Simulation summary

## ordered Hf<sub>0.75</sub>Zr<sub>0.25</sub>O<sub>2</sub> in P-42m, (001) biaxial strain, ε = -1.2%
PET-MAD-S 1.6+D3(BJ) (machine-learned potential) results
strain-induced change in total energy: 6.142 meV per atom
mean in-plane stress σ<sub>∥</sub> (positive = tensile): -7.545 GPa

## aluminum nitride, -0.5% strain applied along the [1-100] axis
HSE06@PBE results
calculated direct band gap: 5.577 eV
expt.: unstrained AlN (wurtzite, P63mc): band gap 6.2 eV (298 K)